Calculated properties

Y5O7 (yttrium oxide) [C2/m, monoclinic], +1.5% uniaxial strain along [010]
functional: DFT-HSE06
DOS near EF (about ±0.4 eV): 0.105 states/eV per atom
ΔE vs. the undeformed cell: 2.332 meV/atom
σ (uniaxial, tension positive): 3.712 GPa

Mn-Fe-Ni compound MnFe3Ni12 [P4/mmm, tetragonal], on the lattice of MnPd3Ni12
functional: DFT-HSE06
DOS near EF (about ±0.4 eV): 0.175 states/eV per atom
spin polarization ratio near the Fermi energy: 28.48 %
maximum local spin moment: 4.085 μ_B

W-Co compound WCo [Pmma, orthorhombic]
functional: SCAN+rVV10
DOS near EF (about ±0.4 eV): 0.803 states/eV per atom

Ti-Ta-Co-Al compound TiTa2CoAl8 [Pmm2, orthorhombic]
functional: DFT-r2SCAN
DOS near EF (about ±0.4 eV): 0.481 states/eV per atom

Al-Cd compound Al5Cd [Pmma, orthorhombic]
functional: r²SCAN+SOC
DOS near EF (about ±0.4 eV): 0.355 states/eV per atom

HfZr3Pb2As2 [P-6m2]
functional: DFT-HSE06
DOS near EF (about ±0.4 eV): 0.595 states/eV per atom

ordered PtTiMo0.5W0.5S6 [C2, monoclinic]
functional: rev-vdW-DF2
DOS near EF (about ±0.4 eV): 0.498 states/eV per atom
spin polarization ratio near the Fermi energy: -0.83 %
maximum local spin moment: 0.811 μ_B

Ta-Cr-Fe compound Ta2CrFe [Pm-3m, cubic]
functional: v2-sregTM
DOS near EF (about ±0.4 eV): 0.656 states/eV per atom
spin polarization ratio near the Fermi energy: 24.05 %
maximum local spin moment: 0.962 μ_B

Mo4CrSi3 (molybdenum chromium silicide) [I4/mcm, tetragonal]
functional: vdW-DF-C09
DOS near EF (about ±0.4 eV): 0.702 states/eV per atom

Cu2CoS3 (copper cobalt sulfide) [Pmmn, orthorhombic]
functional: DFT-r2SCAN
DOS near EF (about ±0.4 eV): 0.582 states/eV per atom

Co-Pd-Ni compound Co3Pd2Ni [Imma, orthorhombic]
functional: DFT-r2SCAN
DOS near EF (about ±0.4 eV): 0.800 states/eV per atom
spin polarization ratio near the Fermi energy: -66.12 %
maximum local spin moment: 2.136 μ_B

Y-Ir-Pb compound Y4Ir7Pb6 [Im-3m, cubic], +1% uniaxial strain along [001]
functional: r²SCAN+SOC
DOS near EF (about ±0.4 eV): 0.401 states/eV per atom

YWO4 [I41/a]
functional: DFT-r2SCAN
remark: doubtful: the average over energy may be far from the value at the Fermi level itself, and can even change the other way
DOS near EF (about ±0.4 eV): 0.489 states/eV per atom

Zr3TaSe8 (zirconium tantalum selenide) [R-3m, rhombohedral]
functional: DFT-PBEsol
DOS near EF (about ±0.4 eV): 0.329 states/eV per atom

NbSe3TeZr [Pm, monoclinic]
functional: r²SCAN+rVV10
DOS near EF (about ±0.4 eV): 0.491 states/eV per atom

ordered Zr0.2Ti0.8Te2 [P-3m1, trigonal]
functional: rVV10
DOS near EF (about ±0.4 eV): 0.549 states/eV per atom
GH: 20.10 GPa
VRH Young's modulus: 50.31 GPa
elastic stiffness c11: 75.92 GPa
elastic stiffness c12: 20.16 GPa
elastic stiffness c13: 17.97 GPa